[PET-OMat-S (machine-learned potential)] HfIn3 (#139): single-crystal elastic constant C44 = 24.09 GPa, highest Γ-point phonon frequency of the simulation cell = 154.0 cm-1, Poisson's ratio (Voigt–Reuss–Hill average) = 0.321, polycrystalline longitudinal elastic wave velocity vl = 3.580 km s⁻¹, speed of sound (shear waves, polycrystal) = 1.840 km s⁻¹, Debye temperature ΘD from the average sound velocity = 216.2 K
[DFT (PBEsol)] ordered Ta0.5Nb0.5Fe2Pt (#123), 2/2 superlattice: D_calc = 13.89 g/cm^3, avg. NN distance rNN = 2.637 Å, cell length a = 3.806 Å, cell parameter along the c axis = 14.64 Å, average bond length from Ta to its 12 closest atoms = 2.658 Å, average bond length from Nb to its 12 closest atoms = 2.657 Å
[r2SCAN meta-GGA] Au4TiCu (#38), 1/1 superlattice: density of states N(E) averaged over approximately EF ± 0.4 eV = 0.575 states/eV per atom, spin polarisation of the electronic states near the Fermi level = 24.04 %, maximum local spin moment = 0.683 μB
[r2SCAN meta-GGA] ReGaSi (P4/nmm): calculated band gap = 0.4 eV